Calculated properties

PBE run on LaTeCl in P4/nmm finished: mass density = 5.79 g/cc, decomposition energy ΔE_d (compound minus competing phases) = -2 meV atom⁻¹, cohesive energy E_c = 4.68 eV/atom
r2SCAN run on thorium antimonide (Th2Sb) in I4/mmm finished: calculated band gap = 0.00 eV
HSE06 run on CdZnBe2Te4 in I-42m finished: calculated direct band gap = 2.81 eV
PBEsol run on ruthenium boride (RuB3) in P-6m2 finished: mass density = 6.82 g/cc, Fermi-level density of states = 0.55 per eV per atom